Calculated properties

Calculations on In2Ga5AlP8 (P3m1) with HSE06@PBE yield a computed band gap of 1.49 eV.
With rSCAN, we obtain for ordered Ge0.5Si0.5O2 (I-4) a computed band gap of 5.23 eV.
With HSE06@PBE, we obtain for Na2TaNbO6 (Fm-3m) (+2% axial strain in the [110] direction) a computed band gap of 3.73 eV.
With r²SCAN, we obtain for SnGeSSe (P2_1/m) (-1% (001) biaxial strain) a computed band gap of 0.56 eV.
Calculations on GeIn3SbSe7 (P3m1) with r²SCAN yield a computed band gap of 0.30 eV.
When unstrained La2O3 (P-3m1) is measured, the band gap is 5.5 eV. With GW (G₀W₀@PBE), we obtain for hexagonal La2O3 (P-3m1) (+2.25% shear strain between [1-100] and [11-20]) a computed band gap of 5.36 eV.
Measurements on unstrained TiO2 (phase not stated) find a band gap of 3.0 eV (298 K). With WC, we obtain for titanium dioxide (Pnma) (+4.5% (010) biaxial strain) a computed band gap of 3.01 eV.
Calculations on ZrSnPtSe6 (R3) with PW91 yield a computed band gap of 0.43 eV.